When the (110) surface of Co2ZnAl3 (P4/mmm) (6.1 Å thick) is calculated with r2SCAN, the average nearest-neighbour interatomic distance is 2.477 Å, the slab thickness between the outermost nuclei is 4.722 Å and the shortest interatomic contact is 2.411 Å.
We ran r2SCAN+SOC on a neutral C vacancy in Zr2PbC MAX phase (32-atom simulation cell) and found that its density of states within about 0.4 eV of the Fermi energy is 0.479 states/eV per atom.
We ran PBEsol on a neutral Ti vacancy (4-fold site) in TiVCSi (Pmm2) (relative to the pure elements, supercell of 32 atoms) and found that its E_f is 3.66 eV.
When MnIr3 (P6_3/mmc) is calculated with PET-OMat-S (machine-learned potential) (remark: not the ground state), the isotropic shear modulus μ (Hill approximation) is 133.5 GPa, the Hill-averaged Young's modulus is 330.3 GPa, the C11 is 401.8 GPa, the C12 is 83.11 GPa, the C13 is 126.6 GPa and the C33 is 410.5 GPa.